Calculated properties

Calculations on a Ga atom (bonded to 5 O; to 4 O without the defect; 3.39 Å from the defect) at an O vacancy holding two H (charge +2; as one H on metal and a hydroxyl; the missing O was bonded to 2 In and 2 Zn; nearest metals In at 2.0 Å, In at 2.2 Å, Zn at 2.2 Å, Zn at 2.3 Å and Ga at 3.4 Å) in a-InGaZnO₄ at a low density of 5.24 g/cm³ with DFT (r2SCAN) (remark: such values missed their lab check; a learned potential made the glass) yield a C_Q (e²qQ/h) of ⁷¹Ga of 22.6 MHz and an EFG tensor asymmetry of 0.12.